Simulation summary

formula	symmetry	method	remark	energy of mixing from NaIrS2 and NaIrSe2 in the R-3m structure [meV/atom]
NaIrSeS	Cm, no. 8	RPA@r²SCAN	-	18.35
Na₃Ir₃SeS₅	Cm, no. 8	DFT (LDA)	doubtful: it includes the strain energy of another functional's geometry	5.705